Relaxed structures from a DFT study of these cases:
- a 2-atom Nb cluster on hydroxylated α-Al2O3(0001), with 15.3 bridging OH per nm²
- a single Nb adatom on hydroxylated α-Al2O3(0001), with 15.3 bridging OH per nm²
- a 3-atom Nb cluster on hydroxylated α-Al2O3(0001), with 15.3 bridging OH per nm²
- a 4-atom Nb cluster on hydroxylated α-Al2O3(0001), with 15.3 bridging OH per nm²
- a 5-atom Nb cluster on hydroxylated α-Al2O3(0001), with 15.3 bridging OH per nm²
- a 6-atom Nb cluster on hydroxylated α-Al2O3(0001), with 15.3 bridging OH per nm²

They can include metastable forms and reference structures, such as a clean host or a free molecule. Learned potentials proposed many of the starting structures, and made any amorphous part.

A slab (Al49H21Nb3O84, net moment 1 μB), relaxed in rev-vdW-DF2 with the first 35 atoms held:
157
Lattice="12.5758 0 0 -6.2879 10.891 0 0 0 26" pbc="T T F"
Al 0.001 0 2
Al 8.085 1.556 2
Al 3.594 3.112 2
Al -0.897 4.668 2
Al 7.187 6.224 2
Al 2.696 7.78 2
Al -1.796 9.336 2
O 11.002 0.59 2.137
O 1.299 1.069 2.137
O 3.871 1.453 2.137
O 6.511 2.146 2.137
O 9.383 2.625 2.137
O -0.621 3.009 2.137
O 2.019 3.702 2.137
O 4.892 4.181 2.137
O 7.464 4.565 2.137
O -2.472 5.258 2.137
O 0.401 5.737 2.137
O 2.972 6.121 2.137
O 5.612 6.814 2.137
O -4.091 7.293 2.137
O -1.519 7.677 2.137
O 1.121 8.369 2.137
O 3.994 8.848 2.137
O 6.565 9.233 2.137
O -3.37 9.925 2.137
O -0.498 10.404 2.137
O 2.074 10.788 2.137
Al 5.39 1.038 3.002
Al 0.899 2.594 3.002
Al 8.984 4.149 3.002
Al 4.492 5.705 3.002
Al 0.001 7.261 3.002
Al -4.49 8.817 3.002
Al 3.594 10.373 3.002
Al 2.695 0.518 3.301
Al 10.782 2.076 3.299
Al 6.288 3.634 3.3
Al 1.798 5.188 3.301
Al -2.694 6.743 3.303
Al 5.39 8.297 3.302
Al 0.897 9.851 3.3
O 4.273 0.066 4.303
O 6.785 0.557 4.299
O 9.598 0.933 4.294
O -0.217 1.623 4.298
O 2.3 2.112 4.297
O 5.109 2.488 4.303
O 7.869 3.178 4.299
O 10.384 3.67 4.298
O 0.62 4.047 4.296
O 3.377 4.734 4.3
O 5.892 5.222 4.3
O 8.7 5.6 4.299
O -1.115 6.292 4.301
O 1.399 6.782 4.298
O 4.209 7.156 4.297
O 6.967 7.845 4.301
O -3.094 8.335 4.3
O -0.284 8.718 4.303
O 2.475 9.402 4.3
O 4.99 9.893 4.296
O -4.774 10.268 4.297
Al 8.085 1.554 5.159
Al 3.591 3.113 5.182
Al -0.889 4.671 5.183
Al 7.186 6.224 5.186
Al 2.696 7.775 5.183
Al -1.802 9.332 5.185
Al -6.287 10.889 5.174
Al 5.382 1.042 5.635
Al 0.905 2.597 5.637
Al 8.993 4.156 5.633
Al 4.486 5.709 5.644
Al -0.003 7.261 5.646
Al -4.5 8.813 5.647
Al 3.591 10.364 5.634
O 8.348 0.118 6.495
O 11.177 0.488 6.501
O 1.114 0.961 6.495
O 3.868 1.666 6.515
O 6.711 2.045 6.509
O 9.219 2.512 6.501
O -0.61 3.241 6.494
O 2.211 3.589 6.504
O 4.709 4.063 6.499
O 7.469 4.776 6.506
O -2.282 5.152 6.501
O 0.223 5.633 6.509
O 2.969 6.344 6.508
O 5.794 6.7 6.508
O 8.296 7.181 6.508
O -1.521 7.905 6.511
O 1.299 8.264 6.509
O 3.802 8.738 6.498
O 6.55 9.456 6.499
O -3.191 9.813 6.511
O -0.695 10.318 6.524
Al 2.676 0.51 7.445
Al 10.829 2.094 7.429
Al 6.288 3.642 7.408
Al -2.695 6.736 7.449
Al 0.87 9.846 7.432
Al 1.809 5.181 7.452
Al 5.379 8.3 7.452
Al 8.143 1.553 7.731
Al -0.013 0.022 7.768
Al 3.586 3.119 7.782
Al -0.909 4.696 7.787
Al 7.156 6.249 7.796
Al 2.669 7.808 7.786
Al -1.837 9.346 7.793
H 9.858 0.086 8.552
H 6.129 1.113 8.552
O 5.167 2.584 8.62
O 10.494 3.552 8.608
H 8.529 3.764 8.568
O 0.629 4.197 8.629
O 6.014 5.085 8.629
O 8.704 5.74 8.621
O 4.204 7.333 8.645
O 2.273 9.387 8.591
O 5.085 9.825 8.622
O -4.792 10.406 8.617
O 6.925 0.535 8.702
O 9.648 1.054 8.674
O -0.403 1.553 8.665
O 2.432 2.005 8.656
H 0.351 2.184 8.714
O 7.781 3.113 8.685
O 3.193 4.643 8.684
H 3.95 5.271 8.719
O -1.32 6.211 8.694
O 1.539 6.67 8.675
H -0.558 6.832 8.746
O 6.742 7.774 8.689
O -2.974 8.207 8.663
H 7.495 8.405 8.737
O -0.295 8.918 8.653
O -2.319 10.824 8.734
H 4.578 0.634 9.011
H 10.641 3.294 9.539
H 1.898 6.404 9.537
H -2.62 7.944 9.528
H -4.6 10.611 9.543
H 2.688 1.8 9.57
H 5.368 2.784 9.578
H 0.78 4.419 9.558
H 6.181 4.858 9.568
H 8.866 5.924 9.559
H 4.383 7.569 9.568
H -0.129 9.198 9.575
H 2.203 9.59 9.561
H 5.275 9.635 9.557
Nb 9.468 1.082 10.908
Nb 7.796 2.898 10.916
Nb 7.133 0.649 10.964

A slab (Al49H21Nb3O84, net moment 1 μB), relaxed in PBEsol with the first 35 atoms held:
157
Lattice="12.5758 0 0 -6.2879 10.891 0 0 0 26" pbc="T T F"
Al 0.001 0 2
Al 8.085 1.556 2
Al 3.594 3.112 2
Al -0.897 4.668 2
Al 7.187 6.224 2
Al 2.696 7.78 2
Al -1.796 9.336 2
O 11.002 0.59 2.137
O 1.299 1.069 2.137
O 3.871 1.453 2.137
O 6.511 2.146 2.137
O 9.383 2.625 2.137
O -0.621 3.009 2.137
O 2.019 3.702 2.137
O 4.892 4.181 2.137
O 7.464 4.565 2.137
O -2.472 5.258 2.137
O 0.401 5.737 2.137
O 2.972 6.121 2.137
O 5.612 6.814 2.137
O -4.091 7.293 2.137
O -1.519 7.677 2.137
O 1.121 8.369 2.137
O 3.994 8.848 2.137
O 6.565 9.233 2.137
O -3.37 9.925 2.137
O -0.498 10.404 2.137
O 2.074 10.788 2.137
Al 5.39 1.038 3.002
Al 0.899 2.594 3.002
Al 8.984 4.149 3.002
Al 4.492 5.705 3.002
Al 0.001 7.261 3.002
Al -4.49 8.817 3.002
Al 3.594 10.373 3.002
Al 2.699 0.519 3.292
Al 10.779 2.076 3.291
Al 6.287 3.631 3.294
Al 1.798 5.186 3.296
Al -2.692 6.742 3.294
Al 5.389 8.297 3.291
Al 0.897 9.855 3.293
O 4.276 0.064 4.29
O 6.784 0.56 4.285
O 9.594 0.934 4.285
O -0.21 1.624 4.282
O 2.301 2.112 4.287
O 5.106 2.49 4.289
O 7.862 3.186 4.29
O 10.383 3.669 4.286
O 0.619 4.042 4.294
O 3.374 4.738 4.294
O 5.886 5.229 4.291
O 8.702 5.601 4.291
O -1.111 6.285 4.292
O 1.401 6.778 4.3
O 4.205 7.156 4.293
O 6.97 7.846 4.29
O -3.088 8.333 4.288
O -0.277 8.707 4.293
O 2.474 9.406 4.289
O 4.988 9.892 4.279
O -4.766 10.267 4.282
Al -6.286 10.888 5.136
Al 8.075 1.56 5.167
Al 3.597 3.111 5.173
Al -0.897 4.663 5.17
Al 7.186 6.225 5.167
Al 2.693 7.788 5.171
Al -1.788 9.331 5.171
Al 5.392 1.033 5.627
Al 0.909 2.587 5.621
Al 8.971 4.155 5.622
Al 4.484 5.708 5.624
Al 0.01 7.252 5.634
Al -4.479 8.812 5.619
Al 3.578 10.389 5.616
O 11.21 0.503 6.448
O 8.341 0.133 6.474
O 1.141 0.959 6.483
O 3.877 1.659 6.489
O 6.689 2.045 6.489
O 9.191 2.521 6.46
O -0.617 3.208 6.49
O 2.212 3.57 6.489
O 4.695 4.082 6.487
O 7.449 4.814 6.487
O -2.284 5.127 6.49
O 0.218 5.614 6.504
O 2.974 6.34 6.515
O 5.783 6.722 6.495
O 8.305 7.186 6.488
O -1.513 7.867 6.488
O 1.313 8.255 6.511
O 3.804 8.746 6.463
O 6.567 9.463 6.453
O -3.172 9.787 6.487
O -0.683 10.292 6.489
Al 2.74 0.478 7.434
Al 10.761 2.067 7.39
Al 6.282 3.661 7.402
Al 1.807 5.156 7.417
Al -2.684 6.708 7.426
Al 5.382 8.335 7.38
Al 0.897 9.884 7.431
Al 0.047 0.028 7.691
Al 8.089 1.607 7.759
Al 3.587 3.074 7.767
Al -0.923 4.626 7.765
Al 7.172 6.292 7.757
Al 2.704 7.787 7.761
Al -1.793 9.283 7.76
H 4.207 10.389 8.428
O 9.644 1.057 8.528
O 5.069 9.878 8.526
O 2.452 1.944 8.639
O 7.667 3.16 8.615
O 10.5 3.507 8.606
H 8.427 3.789 8.649
O 0.64 4.168 8.591
O 5.938 5.233 8.641
O 8.686 5.746 8.605
O 6.757 7.85 8.627
O -2.928 8.166 8.642
H 7.503 8.502 8.648
O 2.271 9.322 8.593
O -4.755 10.37 8.574
H 4.945 0.374 8.715
O 6.869 0.543 8.65
O -0.371 1.518 8.716
H 0.387 2.163 8.679
O 5.146 2.803 8.659
O 3.149 4.612 8.669
H 4.022 5.057 8.714
O -1.329 6.134 8.691
H -0.482 6.623 8.715
O 1.506 6.682 8.668
O 4.242 7.49 8.713
O -0.251 8.999 8.669
O -2.208 10.809 8.663
H 5.593 1.968 8.901
H 4.685 6.63 8.881
H 0.23 8.188 8.917
H 7.145 0.227 9.532
H 9.895 1.097 9.526
H 2.776 1.674 9.515
H 10.668 3.194 9.517
H 0.817 4.336 9.527
H 6.219 4.808 9.472
H 8.863 6.005 9.52
H 1.897 6.405 9.515
H -2.542 7.932 9.501
H 2.606 9.661 9.468
H -4.738 10.595 9.532
Nb 5.178 9.47 10.651
Nb 12.019 0.933 10.996
Nb 10.074 0.134 11.816

A slab (Al49H21Nb3O84, net moment 1 μB), relaxed in rev-vdW-DF2 with the first 35 atoms held:
157
Lattice="12.5758 0 0 -6.2879 10.891 0 0 0 26" pbc="T T F"
Al 0.001 0 2
Al 8.085 1.556 2
Al 3.594 3.112 2
Al -0.897 4.668 2
Al 7.187 6.224 2
Al 2.696 7.78 2
Al -1.796 9.336 2
O 11.002 0.59 2.137
O 1.299 1.069 2.137
O 3.871 1.453 2.137
O 6.511 2.146 2.137
O 9.383 2.625 2.137
O -0.621 3.009 2.137
O 2.019 3.702 2.137
O 4.892 4.181 2.137
O 7.464 4.565 2.137
O -2.472 5.258 2.137
O 0.401 5.737 2.137
O 2.972 6.121 2.137
O 5.612 6.814 2.137
O -4.091 7.293 2.137
O -1.519 7.677 2.137
O 1.121 8.369 2.137
O 3.994 8.848 2.137
O 6.565 9.233 2.137
O -3.37 9.925 2.137
O -0.498 10.404 2.137
O 2.074 10.788 2.137
Al 5.39 1.038 3.002
Al 0.899 2.594 3.002
Al 8.984 4.149 3.002
Al 4.492 5.705 3.002
Al 0.001 7.261 3.002
Al -4.49 8.817 3.002
Al 3.594 10.373 3.002
Al 2.699 0.519 3.3
Al 10.779 2.076 3.299
Al 6.287 3.631 3.301
Al 1.798 5.186 3.303
Al -2.692 6.742 3.302
Al 5.389 8.298 3.299
Al 0.897 9.855 3.301
O 4.275 0.064 4.3
O 6.785 0.559 4.295
O 9.595 0.935 4.294
O -0.212 1.623 4.292
O 2.302 2.112 4.297
O 5.106 2.492 4.3
O 7.862 3.185 4.3
O 10.384 3.668 4.295
O 0.618 4.044 4.303
O 3.373 4.737 4.304
O 5.888 5.228 4.301
O 8.701 5.602 4.301
O -1.112 6.286 4.303
O 1.403 6.778 4.308
O 4.205 7.157 4.302
O 6.969 7.845 4.301
O -3.087 8.332 4.298
O -0.278 8.709 4.304
O 2.473 9.404 4.298
O 4.99 9.893 4.288
O -4.768 10.268 4.292
Al 8.077 1.56 5.18
Al 3.597 3.111 5.187
Al -0.898 4.663 5.182
Al 7.186 6.225 5.181
Al 2.695 7.788 5.183
Al -1.789 9.333 5.185
Al -6.285 10.888 5.153
Al 5.392 1.035 5.644
Al 0.907 2.588 5.637
Al 8.973 4.155 5.639
Al 4.486 5.707 5.641
Al 0.01 7.253 5.65
Al -4.48 8.812 5.636
Al 3.581 10.387 5.633
O 8.342 0.131 6.491
O 11.206 0.502 6.473
O 1.137 0.961 6.504
O 3.875 1.658 6.51
O 6.687 2.047 6.508
O 9.194 2.521 6.48
O -0.618 3.209 6.51
O 2.209 3.574 6.508
O 4.699 4.081 6.508
O 7.449 4.81 6.507
O -2.286 5.132 6.508
O 0.22 5.617 6.523
O 2.974 6.337 6.535
O 5.784 6.72 6.516
O 8.308 7.185 6.507
O -1.512 7.869 6.513
O 1.312 8.257 6.528
O 3.808 8.745 6.484
O 6.567 9.462 6.476
O -3.173 9.791 6.504
O -0.68 10.293 6.51
Al 10.762 2.067 7.421
Al 6.282 3.659 7.431
Al 1.805 5.158 7.441
Al 5.387 8.333 7.409
Al 2.734 0.48 7.458
Al -2.684 6.712 7.453
Al 0.9 9.884 7.451
Al 0.039 0.03 7.723
Al 8.087 1.606 7.783
Al 3.583 3.076 7.793
Al -0.924 4.631 7.787
Al 7.174 6.287 7.782
Al 2.706 7.784 7.783
Al -1.792 9.288 7.788
H 4.201 10.33 8.484
O 9.637 1.069 8.563
O 7.669 3.154 8.648
O 10.499 3.516 8.634
O 0.636 4.175 8.622
O 8.69 5.749 8.636
O 2.301 9.338 8.604
O 5.082 9.867 8.576
O -4.758 10.377 8.602
O 6.877 0.539 8.68
O -0.377 1.52 8.744
O 2.444 1.953 8.664
H 0.379 2.161 8.716
O 5.139 2.806 8.691
H 8.428 3.777 8.693
O 3.145 4.611 8.701
O 5.949 5.228 8.676
O -1.33 6.135 8.722
O 1.513 6.689 8.706
O 4.239 7.484 8.737
O 6.763 7.84 8.657
O -2.934 8.178 8.668
H 7.513 8.48 8.688
O -0.246 9.003 8.701
O -2.213 10.81 8.693
H 4.929 0.386 8.764
H 4.009 5.06 8.77
H -0.489 6.625 8.769
H 4.674 6.63 8.928
H 5.573 1.984 8.978
H 0.209 8.186 8.965
H 6.226 4.826 9.518
H 2.511 9.597 9.534
H 7.146 0.243 9.571
H 9.859 1.115 9.555
H 2.739 1.709 9.558
H 10.662 3.233 9.554
H 0.807 4.336 9.561
H 8.861 5.987 9.558
H 1.896 6.414 9.557
H -2.591 7.966 9.551
H -4.708 10.588 9.558
Nb 5.196 9.462 10.741
Nb 12.008 0.937 11.089
Nb 10.057 0.123 11.916

A slab (Al49H21Nb4O84), relaxed in r2SCAN+rVV10 with the first 35 atoms held:
158
Lattice="12.5758 0 0 -6.2879 10.891 0 0 0 26" pbc="T T F"
Al 0.001 0 2
Al 8.085 1.556 2
Al 3.594 3.112 2
Al -0.897 4.668 2
Al 7.187 6.224 2
Al 2.696 7.78 2
Al -1.796 9.336 2
O 11.002 0.59 2.137
O 1.299 1.069 2.137
O 3.871 1.453 2.137
O 6.511 2.146 2.137
O 9.383 2.625 2.137
O -0.621 3.009 2.137
O 2.019 3.702 2.137
O 4.892 4.181 2.137
O 7.464 4.565 2.137
O -2.472 5.258 2.137
O 0.401 5.737 2.137
O 2.972 6.121 2.137
O 5.612 6.814 2.137
O -4.091 7.293 2.137
O -1.519 7.677 2.137
O 1.121 8.369 2.137
O 3.994 8.848 2.137
O 6.565 9.233 2.137
O -3.37 9.925 2.137
O -0.498 10.404 2.137
O 2.074 10.788 2.137
Al 5.39 1.038 3.002
Al 0.899 2.594 3.002
Al 8.984 4.149 3.002
Al 4.492 5.705 3.002
Al 0.001 7.261 3.002
Al -4.49 8.817 3.002
Al 3.594 10.373 3.002
Al 2.693 0.521 3.28
Al 10.78 2.075 3.282
Al 6.289 3.631 3.283
Al 1.798 5.187 3.283
Al -2.695 6.74 3.28
Al 5.39 8.299 3.282
Al 0.902 9.854 3.281
O 4.276 0.068 4.276
O 6.789 0.558 4.279
O 9.597 0.932 4.277
O -0.217 1.623 4.277
O 2.3 2.116 4.28
O 5.104 2.488 4.284
O 7.869 3.174 4.281
O 10.382 3.672 4.279
O 0.615 4.047 4.281
O 3.379 4.733 4.282
O 5.891 5.226 4.279
O 8.7 5.599 4.277
O -1.114 6.289 4.284
O 1.399 6.782 4.279
O 4.209 7.155 4.28
O 6.97 7.844 4.276
O -3.093 8.341 4.275
O -0.284 8.713 4.279
O 2.48 9.398 4.28
O 4.991 9.895 4.275
O -4.775 10.268 4.279
Al 7.189 6.222 5.145
Al -1.798 9.337 5.127
Al 12.571 0.001 5.152
Al 8.09 1.552 5.156
Al 3.592 3.114 5.159
Al -0.897 4.664 5.159
Al 2.7 7.777 5.153
Al 5.393 1.044 5.606
Al 0.892 2.601 5.612
Al 8.981 4.141 5.613
Al 4.493 5.703 5.619
Al 0.001 7.258 5.611
Al -4.502 8.821 5.607
Al 3.596 10.371 5.615
O 1.104 0.965 6.45
O 8.302 7.184 6.448
O 8.363 0.118 6.463
O 11.187 0.475 6.469
O 3.874 1.662 6.479
O 6.697 2.027 6.47
O 9.201 2.515 6.468
O -0.622 3.238 6.469
O 2.207 3.588 6.469
O 4.708 4.068 6.473
O 7.46 4.78 6.459
O -2.289 5.143 6.472
O 0.209 5.636 6.477
O 2.974 6.342 6.469
O 5.8 6.702 6.473
O -1.533 7.896 6.46
O 1.307 8.256 6.461
O 3.813 8.742 6.471
O 6.556 9.454 6.454
O -3.174 9.836 6.46
O -0.682 10.303 6.467
Al 2.665 0.541 7.364
Al 10.789 2.071 7.398
Al 6.294 3.616 7.404
Al 1.8 5.184 7.399
Al -2.709 6.721 7.381
Al 5.393 8.298 7.405
Al 0.917 9.849 7.391
Al 12.566 0.007 7.728
Al 8.073 1.571 7.73
Al 3.577 3.134 7.741
Al -0.924 4.698 7.74
Al 7.168 6.206 7.709
Al 2.677 7.796 7.723
Al -1.787 9.343 7.666
O 6.823 7.768 8.537
H -3.913 8.603 8.495
O -0.276 8.857 8.534
O -4.724 10.441 8.516
O 6.933 0.435 8.601
H 4.87 0.643 8.578
O 9.611 1.095 8.571
O -0.417 1.533 8.621
O 2.44 1.994 8.578
O 5.115 2.632 8.573
O 7.664 3.087 8.625
O -2.047 3.56 8.607
O 0.616 4.224 8.576
O 3.167 4.652 8.634
O 6.04 5.094 8.61
O 8.709 5.783 8.565
O -1.333 6.256 8.633
O 1.542 6.672 8.602
H -0.562 6.852 8.613
O 4.208 7.333 8.593
O -2.991 8.275 8.588
O 2.274 9.318 8.62
O 5.161 9.775 8.622
H 0.336 2.147 8.651
H 8.411 3.707 8.677
H 3.917 5.268 8.68
H 3.019 9.942 8.653
O -2.142 10.873 8.689
H 7.265 0.152 9.459
H 9.773 1.323 9.486
H 2.612 1.758 9.498
H 5.273 2.853 9.493
H -1.71 3.304 9.469
H 0.801 4.434 9.491
H 6.396 4.849 9.47
H 8.798 6.055 9.494
H 1.895 6.413 9.457
H 4.305 7.628 9.5
H 6.87 7.858 9.502
H -0.151 9.041 9.478
H 5.483 9.605 9.513
H -4.531 10.468 9.474
Nb -2.564 8.23 10.768
Nb -2.036 10.538 10.886
Nb 8.051 7.798 12.071
Nb -3.99 9.981 12.151

A slab (Al49H21Nb4O84), relaxed in r2SCAN+rVV10 with the first 35 atoms held:
158
Lattice="12.5758 0 0 -6.2879 10.891 0 0 0 26" pbc="T T F"
Al 0.001 0 2
Al 8.085 1.556 2
Al 3.594 3.112 2
Al -0.897 4.668 2
Al 7.187 6.224 2
Al 2.696 7.78 2
Al -1.796 9.336 2
O 11.002 0.59 2.137
O 1.299 1.069 2.137
O 3.871 1.453 2.137
O 6.511 2.146 2.137
O 9.383 2.625 2.137
O -0.621 3.009 2.137
O 2.019 3.702 2.137
O 4.892 4.181 2.137
O 7.464 4.565 2.137
O -2.472 5.258 2.137
O 0.401 5.737 2.137
O 2.972 6.121 2.137
O 5.612 6.814 2.137
O -4.091 7.293 2.137
O -1.519 7.677 2.137
O 1.121 8.369 2.137
O 3.994 8.848 2.137
O 6.565 9.233 2.137
O -3.37 9.925 2.137
O -0.498 10.404 2.137
O 2.074 10.788 2.137
Al 5.39 1.038 3.002
Al 0.899 2.594 3.002
Al 8.984 4.149 3.002
Al 4.492 5.705 3.002
Al 0.001 7.261 3.002
Al -4.49 8.817 3.002
Al 3.594 10.373 3.002
Al 2.694 0.522 3.279
Al 10.78 2.076 3.282
Al 6.289 3.631 3.283
Al 1.797 5.186 3.283
Al -2.695 6.74 3.281
Al 5.389 8.297 3.282
Al 0.902 9.855 3.279
O 4.277 0.066 4.274
O 6.792 0.562 4.277
O 9.601 0.934 4.277
O -0.217 1.623 4.28
O 2.298 2.113 4.278
O 5.106 2.488 4.282
O 7.869 3.178 4.284
O 10.38 3.674 4.28
O 0.613 4.046 4.28
O 3.377 4.731 4.281
O 5.89 5.224 4.281
O 8.698 5.605 4.285
O -1.116 6.29 4.284
O 1.397 6.782 4.278
O 4.209 7.154 4.279
O 6.971 7.844 4.283
O -3.095 8.339 4.278
O -0.284 8.713 4.275
O 2.48 9.4 4.278
O 4.993 9.892 4.276
O -4.775 10.265 4.282
Al -1.797 9.336 5.12
Al 12.571 0 5.152
Al 8.094 1.556 5.156
Al 3.591 3.111 5.158
Al -0.897 4.665 5.159
Al 7.181 6.221 5.157
Al 2.699 7.776 5.151
Al 5.398 1.051 5.603
Al 0.891 2.596 5.614
Al 8.979 4.149 5.619
Al 4.486 5.698 5.621
Al 0.003 7.258 5.609
Al -4.5 8.822 5.608
Al 3.598 10.371 5.612
O 8.372 0.126 6.461
O 11.192 0.475 6.462
O 1.108 0.952 6.455
O 3.873 1.663 6.465
O 6.7 2.032 6.474
O 9.206 2.519 6.468
O -0.626 3.236 6.465
O 2.203 3.585 6.462
O 4.704 4.065 6.473
O 7.463 4.792 6.472
O -2.294 5.153 6.477
O 0.206 5.633 6.473
O 2.961 6.338 6.46
O 5.796 6.697 6.472
O 8.294 7.206 6.482
O -1.525 7.905 6.456
O 1.306 8.261 6.456
O 3.804 8.737 6.461
O 6.557 9.442 6.469
O -3.168 9.829 6.464
O -0.66 10.308 6.452
Al 2.678 0.533 7.367
Al 10.796 2.071 7.4
Al 6.289 3.621 7.408
Al 1.794 5.178 7.399
Al -2.706 6.742 7.379
Al 5.366 8.284 7.398
Al 0.939 9.861 7.386
Al 8.078 1.583 7.733
Al 3.562 3.122 7.741
Al -0.928 4.702 7.742
Al 7.157 6.23 7.738
Al 2.657 7.788 7.725
Al -1.731 9.369 7.653
Al 6.278 10.888 7.725
H -3.725 8.887 8.549
O -0.243 8.867 8.53
O 4.139 0.001 8.637
O 6.956 0.439 8.616
H 4.829 0.699 8.562
O 9.618 1.104 8.569
O -0.404 1.521 8.618
O 2.427 1.971 8.569
O 5.107 2.624 8.569
O 7.664 3.096 8.63
O -2.045 3.563 8.613
O 0.611 4.22 8.569
O 3.156 4.643 8.627
O 6.028 5.09 8.604
O 8.708 5.828 8.585
O -1.336 6.268 8.627
O 1.518 6.669 8.593
H -0.549 6.845 8.616
O 4.181 7.306 8.559
O -2.923 8.321 8.619
O 2.288 9.323 8.615
O 5.133 9.777 8.598
H 3.057 9.919 8.637
O -4.725 10.367 8.55
H 0.353 2.13 8.655
H 8.415 3.711 8.675
H 3.905 5.263 8.665
O 6.661 7.7 8.664
H 7.264 8.368 8.998
H 7.352 0.127 9.435
H 9.792 1.321 9.485
H 2.617 1.74 9.503
H 5.23 2.824 9.5
H -1.705 3.312 9.475
H 0.825 4.366 9.491
H 6.357 4.845 9.473
H 8.834 6.06 9.517
H 1.835 6.423 9.466
H 4.389 7.495 9.473
H -0.139 9.046 9.479
H 5.392 9.592 9.505
H -4.583 10.581 9.51
Nb -2.389 8.116 10.74
Nb -2.145 10.498 10.899
Nb 2.354 0.495 12.127
Nb -4.091 9.151 12.051

A slab (Al49H21Nb4O84), relaxed in r2SCAN+rVV10 with the first 35 atoms held:
158
Lattice="12.5758 0 0 -6.2879 10.891 0 0 0 26" pbc="T T F"
Al 0.001 0 2
Al 8.085 1.556 2
Al 3.594 3.112 2
Al -0.897 4.668 2
Al 7.187 6.224 2
Al 2.696 7.78 2
Al -1.796 9.336 2
O 11.002 0.59 2.137
O 1.299 1.069 2.137
O 3.871 1.453 2.137
O 6.511 2.146 2.137
O 9.383 2.625 2.137
O -0.621 3.009 2.137
O 2.019 3.702 2.137
O 4.892 4.181 2.137
O 7.464 4.565 2.137
O -2.472 5.258 2.137
O 0.401 5.737 2.137
O 2.972 6.121 2.137
O 5.612 6.814 2.137
O -4.091 7.293 2.137
O -1.519 7.677 2.137
O 1.121 8.369 2.137
O 3.994 8.848 2.137
O 6.565 9.233 2.137
O -3.37 9.925 2.137
O -0.498 10.404 2.137
O 2.074 10.788 2.137
Al 5.39 1.038 3.002
Al 0.899 2.594 3.002
Al 8.984 4.149 3.002
Al 4.492 5.705 3.002
Al 0.001 7.261 3.002
Al -4.49 8.817 3.002
Al 3.594 10.373 3.002
Al 2.696 0.517 3.28
Al 10.778 2.075 3.281
Al 6.291 3.632 3.28
Al 1.797 5.19 3.281
Al -2.695 6.743 3.279
Al 5.39 8.298 3.284
Al 0.9 9.853 3.282
O 4.276 0.066 4.279
O 6.791 0.559 4.278
O 9.601 0.932 4.281
O -0.215 1.621 4.283
O 2.296 2.118 4.281
O 5.107 2.489 4.276
O 7.869 3.177 4.279
O 10.383 3.669 4.273
O 0.616 4.043 4.281
O 3.373 4.732 4.284
O 5.887 5.226 4.28
O 8.696 5.6 4.275
O -1.114 6.291 4.273
O 1.402 6.782 4.28
O 4.206 7.155 4.284
O 6.969 7.846 4.281
O -3.093 8.338 4.275
O -0.282 8.712 4.278
O 2.481 9.401 4.284
O 4.992 9.895 4.283
O -4.776 10.271 4.279
Al 0 -0.001 5.149
Al 3.597 3.111 5.136
Al -0.902 4.671 5.138
Al 8.089 1.554 5.154
Al 7.186 6.222 5.157
Al 2.695 7.78 5.162
Al -1.794 9.331 5.15
Al 5.398 1.032 5.61
Al 0.894 2.599 5.609
Al 8.975 4.151 5.609
Al 4.492 5.71 5.618
Al -0.001 7.266 5.613
Al -4.495 8.81 5.61
Al 3.593 10.371 5.621
O -2.291 5.151 6.443
O 8.365 0.12 6.471
O 11.189 0.483 6.485
O 1.115 0.972 6.471
O 3.865 1.674 6.45
O 6.698 2.034 6.463
O 9.195 2.518 6.459
O -0.626 3.223 6.468
O 2.196 3.588 6.499
O 4.707 4.074 6.468
O 7.459 4.789 6.462
O 0.21 5.626 6.451
O 2.973 6.334 6.48
O 5.796 6.702 6.472
O 8.297 7.185 6.463
O -1.523 7.901 6.458
O 1.312 8.256 6.467
O 3.813 8.74 6.477
O 6.565 9.459 6.466
O -3.187 9.809 6.456
O -0.68 10.295 6.463
Al 2.701 0.499 7.363
Al 10.757 2.079 7.398
Al 6.311 3.631 7.404
Al 1.781 5.204 7.39
Al -2.698 6.744 7.39
Al 5.394 8.293 7.409
Al 0.904 9.849 7.402
Al 12.569 0 7.717
Al 8.063 1.57 7.727
Al 3.623 3.115 7.682
Al -0.943 4.685 7.691
Al 7.165 6.243 7.735
Al 2.682 7.8 7.746
Al -1.814 9.35 7.724
H 0.351 2.199 8.517
O 6.93 0.445 8.602
H 4.844 0.593 8.629
O 9.608 1.12 8.598
O -0.376 1.56 8.631
O 5.135 2.653 8.553
O 7.674 3.097 8.618
O -2.055 3.565 8.581
H 8.431 3.708 8.647
O 0.595 4.261 8.605
O 6.031 5.112 8.606
O 8.71 5.768 8.558
O -1.325 6.206 8.6
O 1.542 6.665 8.586
H -0.582 6.832 8.635
O 4.22 7.322 8.582
O 6.768 7.768 8.626
O -2.955 8.23 8.592
O -0.278 8.877 8.568
O 2.269 9.32 8.634
O 5.155 9.792 8.627
O -4.751 10.471 8.572
O -2.214 10.89 8.595
O 2.507 2.017 8.652
O 3.154 4.595 8.673
H 7.529 8.373 8.664
H 3.014 9.941 8.69
H 3.89 5.228 8.775
H 2.937 1.55 9.403
H 7.262 0.196 9.468
H 9.701 1.459 9.494
H 5.268 2.804 9.491
H -1.797 3.431 9.513
H 0.404 4.667 9.519
H 6.361 4.846 9.468
H 8.906 5.935 9.479
H 1.692 6.446 9.514
H 4.377 7.537 9.502
H -2.636 7.979 9.462
H -0.107 9.084 9.487
H 5.522 9.515 9.472
H -4.605 10.698 9.499
Nb 1.931 3.455 10.439
Nb -0.104 1.842 10.997
Nb 0.156 3.937 12.218
Nb 1.858 1.982 12.496
